Calculated properties

* ordered Mg0.2Zn0.8O [R-3m]: DFT (PBE) lattice constant a 3.057 Å, lattice constant c 37.38 Å